First-principles data

compound, system, functional, shortest bond from adsorbate H to surface Hf [Å], "N-H(ads)···O hydrogen bond length (shortest, H···O) [Å]", largest Si-H bond length change upon adsorption [Å], largest C-N bond length change upon adsorption [Å], largest N-H bond length change upon adsorption [Å]
"SiH2(NHtBu)2 adsorbed on hydroxylated monoclinic HfO2(-111), with 2.3 terminal OH, 2.3 bridging OH and 2.3 H2O per nm²", "molecular adsorption, coverage 0.76 nm⁻²", r2SCAN+rVV10, 2.37, 1.78, 0.021, 0.020, 0.018